Simulation summary

Crystal	Space group	Functional	Density [g/cm^3]	Mean nearest-neighbour (NN) spacing [angstrom]	a-axis length [angstrom]	c [angstrom]	Al–neighbour distance averaged over the 12 closest atoms [angstrom]
Mn-Fe-Al compound Mn2FeAl	P4/mmm	DFT-PBEsol	6.921	2.474	3.884	3.065	2.565